First-principles data

non-spin-polarized r2SCAN+rVV10//rev-vdW-DF2 in VASP run on the reaction PH2* → PH* + H* on Ru(0001) (remark: the same calculation in rev-vdW-DF2 missed its lab check; these minima needn't be the lowest) finished: forward barrier from the local minimum just before the transition state = 0.008 eV, reverse barrier from the local minimum just after the transition state = 0.974 eV
scalar-relativistic Hartree-Fock run on neutral P atom interacting with a neutral Zn atom in vacuum, unrestricted formalism, lowest electronic state obtained (remark: unlike r2SCAN's) finished: net number of unpaired spins (1.8 Å apart) = 3, net number of unpaired spins (2 Å apart) = 3
r2SCAN run on germanium in Fd3̄m, compressive loading in the [111] direction, uniaxial stress state finished: transverse strain (along [1-10], at 20% compressive strain) = 6.6 %
HSE06 on r2SCAN geometries run on amorphous indium zinc oxide with an atomic In:Zn ratio of 1:2, Zn atom (bonded to 5 O; 3.65 Å from the defect) at an O vacancy holding one H (charge +1; as H on metal; the missing O was bonded to 2 In and 2 Zn; nearest metals Zn at 1.9 Å, In at 2.1 Å, In at 2.3 Å, Zn at 2.9 Å and Zn at 3.5 Å) (remark: such values missed their lab check; a learned potential made the glass) finished: quadrupole coupling C_Q of ⁶⁷Zn = -17.2 MHz
PBEsol ΔSCF on r2SCAN+rVV10 geometries run on bare cubic TaN(100), distorted, N atom (bonded to N and O, and to Ta of the surface) of intact adsorbed N2O, coverage 0.65 per nm² (remark: its lab check passed, but had no case like this; the thin slab distorts; the surface is metastable, as it has a lower form; the slab is probably too thin, so it may be 0.4 eV off; at best metastable, as a reacted form is lower) finished: core-level N 1s binding energy (from the Fermi level, calibrated to one measured line) = 399.64 eV, core-level N 1s binding-energy shift (relative to the substrate's own line) = 1.00 eV
HSE06 on r2SCAN geometries run on amorphous indium gallium oxide with an atomic In:Ga ratio of 1:5, Ga atom (neighbours O at 1.83, 1.84, 1.87 and 1.91 Å; nearest metal Ga at 3.07 Å; 4.69 Å from the defect) at an O vacancy (charge +1; the missing O was bonded to 3 Ga; nearest metals Ga at 1.7 Å, Ga at 1.9 Å, Ga at 2.3 Å, In at 3.5 Å and Ga at 3.7 Å) (remark: not checked against measurements; a learned potential made the glass; this method's Ga and In couplings were 30 to 70% too small in two measured radicals; the isotropic part lacks core polarization; this form is never the stable one in HSE06) finished: isotropic ⁶⁹Ga hyperfine coupling = 28.8 MHz, principal ⁶⁹Ga hyperfine value (smallest in size) = 27.3 MHz, principal ⁶⁹Ga hyperfine value (middle in size) = 27.6 MHz, principal ⁶⁹Ga hyperfine value (largest in size) = 31.5 MHz
r2SCAN+rVV10//PBE0-D3(BJ) run on gas-phase reaction Al(CH3CH2CH2CH2)(CH3)2 → Al(CH3CH2CH2CH2)(CH3) + CH3 (remark: not checked against measurements) finished: reaction enthalpy at 298 K = 321.1 kJ/mol
HSE06 ΔSCF on r2SCAN geometries run on amorphous indium gallium oxide with an atomic In:Ga ratio of 2:1, In atom (with a share of the trapped electrons; neighbours O at 2.10, 2.18 and 2.40 Å; H at 2.11 Å; nearest metal In at 2.82 Å; 1.4 Å from the defect) at an O vacancy holding one H (charge -1; as H on metal; the missing O was bonded to 2 In and 1 Ga; nearest metals In at 1.4 Å, In at 1.9 Å, Ga at 2.2 Å, In at 3.4 Å and In at 3.4 Å) (remark: not checked against measurements; a learned potential made the glass; metals trap two of the electrons, and in HSE06 such forms are almost never as stable as charge +1; without the cell's charged background, about 0.2 eV higher per unit of positive charge) finished: core-level In 3d binding-energy shift (relative to its element's mean in the defect-free film) = -0.17 eV
ωB97M-V//ωB97X-D3(BJ) run on gaseous Fe(CO)2(NO)⁺, cation of: dicarbonyl(nitrosyl)iron (remark: spin-contaminated) finished: ground-state spin multiplicity = 3
ωB97M-V/C-PCM//B3LYP-D4 run on Ge–Ge bond scission in the Ge model cluster Ge(GeH₃)₂F–GeH₃ by F⁻(aq), 3 additional explicit H₂O, etchant at 1 mol L⁻¹, associative reaction path (remark: this method missed its lab check; ωB97M-V's barriers for Ge and SiGe are far above those from measured etch rates) finished: Gibbs energy barrier at 25 °C (largest rise from the reactants or any minimum reached first) = 115.2 kJ/mol, log10 of the Eyring rate per bond in s⁻¹ (25 °C, 1 mol/L of etchant) = -7.4
HSE06 on r2SCAN geometries run on amorphous In-Ga-Zn oxide (In:Ga:Zn = 5:1:3), In atom (bonded to 6 O; 3.41 Å from the defect) at an O vacancy holding one H (charge -1; as H on metal; the missing O was bonded to 3 In and 1 Zn; nearest metals In at 1.7 Å, Zn at 2.1 Å, In at 2.5 Å, In at 2.6 Å and In at 3.4 Å) (remark: such values missed their lab check, which had only other elements; a learned potential made the glass; it may ionize in a larger cell; metals trap two of the electrons, and in HSE06 such forms are almost never as stable as charge +1) finished: quadrupole coupling C_Q of ¹¹⁵In = -290 MHz
r2SCAN on r2SCAN+rVV10 geometries run on hydroxylated m-HfO₂(1̄11) with terminal and bridging OH coverages of 2.3 and 2.3 nm⁻², adsorbed product of the step O-Hf(NEtMe)3* → O-Hf(NEtMe)(NMeCHMe)* + HNEtMe (earlier: Hf(NEtMe)4 binds at O-H and loses NEtMe as HNEtMe), at a coverage of 0.76/nm² (remark: the product may have lower forms) finished: shift of the vacuum level by the adsorbate (relative to the adsorbate-free surface) = -0.62 eV
rev-vdW-DF2//r2SCAN+rVV10 run on amorphous Si3N4 with 4.3 NH2 and 4.3 NH per nm², reaction [C6H5S]* + MoO2Cl2 → Cl* + [C6H5S]MoO2Cl at a full inhibitor layer of benzenethiol (bound by PhSH + NH2* → C6H5S* + NH3; 3.4 per nm²), 1.16 nm² cell (remark: not checked against measurements; its edge-sharing tetrahedra may be unusually reactive; one patch of a glass that a learned potential made; the slab has a lower form) finished: transition-state energy (relative to the separated reactants) = 0.99 eV, activation barrier (from the adsorbed state) = 1.40 eV, reaction energy (from the separated reactants to the adsorbed products) = -0.54 eV, reaction energy (from the separated reactants to the separated products) = 0.15 eV
ωB97M-V//PBE0-D3(BJ) run on gaseous Ta(NMe2)3 finished: energy of the triplet relative to the singlet = 31.8 kJ/mol
transition-state theory on optB88-vdW//r2SCAN+rVV10 run on clean (111) facet of Pt, reaction Mo(CO)6 → Mo(CO)5* + CO*, 1.07 nm² supercell, gas pressure 10 Pa (remark: r2SCAN+rVV10 missed its lab check on sticking probabilities; a lower, reacted state exists; its electronic state is in doubt) finished: Arrhenius activation energy of the reaction from the adsorbed state (250 °C) = 0.10 eV, log10 of the rate constant of the reaction from the adsorbed state in s⁻¹ (250 °C) = 11.8, log10 of the reverse rate constant in s⁻¹ (250 °C) = 2.0, log10 of the reaction probability per collision (250 °C) = 0.0
binary-encounter-Bethe (BEB) theory on Hartree-Fock orbitals with an ωB97M-V threshold run on gaseous TiCp2Cl, name: chlorobis(cyclopentadienyl)titanium (remark: not checked against measurements; Hartree-Fock's electronic state may differ from DFT's) finished: total electron-impact ionization cross section at 50 eV = 26.6 Å², total electron-impact ionization cross section at 70 eV = 28.0 Å², total electron-impact ionization cross section at 100 eV = 27.2 Å², total electron-impact ionization cross section at 200 eV = 21.5 Å², total electron-impact ionization cross section at 500 eV = 12.6 Å², total electron-impact ionization cross section at 1000 eV = 7.65 Å²
PBEsol run on YPb₂ in Cmcm, r2SCAN-relaxed structure, c < a < b finished: ballistic conductance per area (across the (111) plane) = 0.514 ×10¹⁵ S/m²
r2SCAN+rVV10//rev-vdW-DF2 run on reaction WCp2* → W(cyclo[CCHCHCHCH])(Cp)* + H* on W(110) (remark: the same calculation in rev-vdW-DF2 missed its lab check) finished: activation barrier from the adsorbed reactant = 0.35 eV
PBEsol run on magnesium oxide, Mg-vacancy-assisted migration of Mg-site Na, path: the lowest for long-range travel, charge -3 (remark: the pair may not be bound; a rival form or path lies close; not checked against measurements) finished: migration volume (positive if pressure raises the barrier) = 3.9 Å³, slope of the migration barrier with tensile biaxial strain in the (001) plane (minimum over orientations) = -143 meV/%, slope of the migration barrier with tensile biaxial strain in the (001) plane (maximum over orientations) = -8 meV/%, slope of the migration barrier with tensile strain under uniaxial stress along [110] (minimum over orientations) = -156 meV/%, slope of the migration barrier with tensile strain under uniaxial stress along [110] (maximum over orientations) = 22 meV/%
a mean-field microkinetic model on RPBE//rev-vdW-DF2 (worse than guessing on published processes) run on thermal ALD of NiSi on Ni/Si-terminated NiSi(111) from Ni(dmap)2, then SiH3N(CH3)2, doses: 10 Pa for 2 s then 100 Pa for 10 s, with 5 s purges, dmap: 1-dimethylamino-2-propoxide (remark: this model missed its lab check; the precursor already loosens a ligand as it lands; the model has no sink for the precursor's carbon, so any that stays limits growth; saturation is unsure, as dense layers rebuild the surface; no growth of NiSi, with solid SiO2 favoured; that may be false, as this functional puts deposition too far uphill) finished: net Ni growth per cycle (100 °C) = 0.00 atoms/nm², net Si growth per cycle (100 °C) = 0.00 atoms/nm²
RPBE + transition-state theory with r2SCAN vibrations run on the Rh vacancy on Rh/Si-terminated B20 RhSi(100), ideal cut, lowest-energy termination (remark: the same calculation in r2SCAN missed its lab check on pure metals' adatoms) finished: log10 of the defect's own diffusion coefficient in cm²/s at 300 °C (along the faster of two perpendicular surface axes) = -17.9, log10 of the surface mass-transport diffusivity δD in cm³/s at 100 °C (along the faster of two perpendicular surface axes, stoichiometric crystal) = -47.9, log10 of the surface mass-transport diffusivity δD in cm³/s at 300 °C (along the faster of two perpendicular surface axes, stoichiometric crystal) = -34.0, log10 of the surface mass-transport diffusivity δD in cm³/s at 400 °C (along the faster of two perpendicular surface axes, stoichiometric crystal) = -30.1
HSE06 run on A-lanthanum oxide, nearest-neighbor N(O)–V(O) pair, at the lowest point of the migration energy curve (remark: a rival form or path lies close; not checked against measurements) finished: lowest principal value of the elastic dipole (positive if it expands the crystal) (charge -1, Fermi level at the valence band top) = 6.2 eV, middle principal value of the elastic dipole (positive if it expands the crystal) (charge -1, Fermi level at the valence band top) = 10.0 eV, highest principal value of the elastic dipole (positive if it expands the crystal) (charge -1, Fermi level at the valence band top) = 10.5 eV
ωB97M-V//ωB97X-D3(BJ) run on gas-phase dissociative ionization e⁻ + RhCp(C2Me2)(CO) → RhCp(C2Me2) + CO⁺ + 2 e⁻, C2Me2: 2-butyne (remark: not checked against measurements) finished: thermochemical threshold energy at 0 K = 15.36 eV
r2SCAN run on low-density amorphous InGaZnO₄ (4.75 g/cm³) with one O atom replaced by N, charge +1, as N bonded to an O, with O bonded to In at 2.19 Å, In at 2.20 Å, and N bonded to Ga at 1.92 Å, In at 2.22 Å, In at 2.28 Å (remark: a learned potential made the glass; the holes would rather be in the valence band) finished: O-N bond length = 1.570 Å, highest harmonic wavenumber of the defect's atoms, with the host held = 727 cm-1, Bader charge of that O = -0.87 e, Bader charge of that N = -0.92 e